When the (110) surface of CdHg2Te3 (space group F222) (7.5 Å film) is calculated with LDA, the DOS within ~0.2 eV of E_F is 0.203 states/eV per atom.
When the FePd3(11-20) surface (space group R-3m, no. 166) (6.8 Å film) is calculated with PBEsol, the workfunction is 4.58 eV.
When a (11-20) film of PdSnSe2 (about 8 Å thick (on the ordered crystal's own axes), with Fe for the outermost Sn) is calculated with PBEsol, the mean distance to the closest neighbouring atom is 2.402 Å, the thickness excluding van der Waals radii is 7.255 Å and the nearest-neighbour distance from a substitution site to the rest of the slab is 2.321 Å.
When a Rb substitutional on Ba (RbBa) in Ba2LaTaO6 (space group C2/m, no. 12) (8.33% Rb) is calculated with r2SCAN, the net spin magnetic moment per cell is 1 Bohr magnetons and the max. atomic spin moment m_s is 0.065 Bohr magnetons.
When the MgSn2As2(11-20) surface (space group R-3m, no. 166) (4.0 Å film) is calculated with r2SCAN, the mean distance to the closest neighbouring atom is 2.628 Å, the slab thickness between the outermost nuclei is 2.150 Å and the smallest interatomic separation is 2.622 Å.
We ran HISS on the Ga2AlNP2(100) surface (space group I-4m2, no. 119) (7.3 Å film) and found that its calculated E_g (direct) is 1.988 eV.
We ran r2SCAN on In substituting for Ge (site 1 of 2) in SnGe2Si13 (space group P-42m) (1 in 4) and found that its length of lattice vector a is 5.531 Å, its cell parameter along the c axis is 11.26 Å, its average bond length at the dopant site (4 nearest neighbors) is 2.561 Å and its volume change per atom is 1.415 %.
When the (001) surface of MoPd12 (space group Im-3) (7.3 Å film) is calculated with r2SCAN, the mean distance to the closest neighbouring atom is 2.606 Å, the slab thickness between the outermost nuclei is 6.182 Å and the smallest interatomic separation is 2.528 Å.
When Hf substituting for V in VMo (space group Pm-3m) (1 in 16) is calculated with PBEsol, the substitutional energy is 0.82 eV.
When the (100) surface of YNiP2 (space group I-4m2) (7.5 Å film) is calculated with r2SCAN, the workfunction is 3.87 eV.
When the neutral Cu vacancy (VCu) (next to 12 Cu) in Cu7In (space group Fm-3m, no. 225) (32-atom cell) is calculated with r2SCAN, the average nearest-neighbor outward relaxation at the defect site is -0.002 Å and the maximum host-atom displacement is 0.002 Å.
We ran vdW-DF3-opt2 on Mg4IrNiIn2 (space group P-6m2, no. 187) and found that its DOS within ~0.4 eV of E_F is 0.492 states/eV per atom.
We ran PBEsol on a neutral Bi-on-Te antisite (site 1 of 2) in Sc8Bi3AsTe4 (space group R-3m) (32-atom cell) and found that its DOS within ~0.4 eV of E_F is 0.499 states/eV per atom.
We ran r2SCAN-L on In3Sn (space group Pm-3m, no. 221) (remark: doubtful) and found that its DOS within ~0.4 eV of E_F is 0.547 states/eV per atom.
When the Fe9Ge(010) surface (space group C2/m, no. 12) (6.0 Å film) is calculated with HSE06, the magnetic moment per atom is 2.66 μB per atom.
When the Mn3Co2(001) surface (space group C2/c, no. 15) (8.7 Å film) is calculated with LDA (remark: doubtful), the workfunction is 4.30 eV.